We ran r2SCAN+rVV10 shifted to the HSE06 gap on Tl10Hg3Cl16 (I4/m, #87) and found that its refractive index at long wavelengths is 2.13, its electronic permittivity is 4.56, its refractive index at 589 nm is 2.23, its birefringence at long wavelengths is 0.012, its birefringence at 589 nm is 0.015 and its Abbe number is 15.